First-principles data

[ωB97X-D3(BJ)] gaseous Ru(MeCp), name: (methylcyclopentadienyl)ruthenium: charge on the Ru atom from Hirshfeld population analysis (HPA) = 0.23 e, net Hirshfeld charge on the C₅H₄Me ligand = -0.23 e, unpaired spin population on ruthenium from Hirshfeld analysis = 0.87, methylcyclopentadienyl Hirshfeld spin population = 0.13